Hf2ZrTiS4Se4 (space group P1) by r2SCAN+D3(BJ) -> mean distance from Ti to its 6 nearest neighbours 2.520 Å
Hf2TiSnS4Se4 (space group C2/m) by r2SCAN+D3(BJ) -> mean distance from Ti to its 6 nearest neighbours 2.475 Å, mean distance from Sn to its 6 nearest neighbours 2.573 Å
Li4TiSnN4 (space group C2/m) by r2SCAN -> mean distance from Ti to its 6 nearest neighbours 2.151 Å, mean distance from Sn to its 6 nearest neighbours 2.212 Å
Zr3TiP2Se4 (space group Pm) by r2SCAN+D3(BJ) -> mean distance from Ti to its 6 nearest neighbours 2.560 Å, mean distance from Zr to its 6 nearest neighbours 2.650 Å
Cr2TiNbHf2N6 (space group C2) by r2SCAN -> mean distance from Ti to its 6 nearest neighbours 2.168 Å, mean distance from Nb to its 6 nearest neighbours 2.229 Å
Ba3HfTi2P6 (space group C2/m) by r2SCAN -> mean distance from Ti to its 6 nearest neighbours 2.597 Å, mean distance from Hf to its 6 nearest neighbours 2.658 Å